Simulation summary

Task: estimate the PBE+D3(BJ) result for ordered Cd0.375Zn0.625S (Pm).
Answer: reciprocal of the direction-averaged inverse hole effective mass 0.458 m0

Q: What does PET-OMat-S (machine-learned potential) give for ordered Hf0.75Zr0.25 (P-6m2)?
A: The Voigt–Reuss–Hill shear modulus is 52.60 GPa, the isotropic Young's modulus in the Voigt–Reuss–Hill (VRH) scheme is 134.6 GPa, the C11 is 171.9 GPa, the C12 is 60.66 GPa, the C13 is 63.82 GPa and the C33 is 197.6 GPa.

Q: What does GGA-PBEsol give for the (110) surface of B2 FeCo (Pm-3m) (7.9 Å film)?
A: The mean nearest-neighbour (NN) spacing is 2.390 Å, the height difference between the highest and lowest nuclei in the film is 6.018 Å and the shortest interatomic distance d_min is 2.344 Å.

Task: estimate the GGA-PBEsol result for a (11-20)-oriented HfVN2 surface (P-6m2) (8.9 Å film).
Answer: surface formation energy 1.66 J/m^2

Q: What does GGA-PBEsol give for the (100) surface of MnP-type PtGe (Pnma) (11.5 Å film)?
A: The E_vac − EF is 4.86 eV.

Task: estimate the PBE+D3 result for rock-salt InN (Fm-3m) (remark: doubtful: it includes the strain energy of another functional's geometry).
Answer: E_f 0.07 eV/atom
As measured, InN (P63mc) has a formation enthalpy of -4.8 kcal/mol (298 K).

Task: estimate the LDA result for the (11-20) surface of HgSiN2 (P3m1) (7.8 Å film) (remark: doubtful: it includes the strain energy of another functional's geometry).
Answer: surface formation energy 0.15 J/m^2

Task: estimate the GGA-PBE result for Al2Cu (C2/m).
Answer: electronic density of states near the Fermi level (within about 0.2 eV) 0.289 states/eV per atom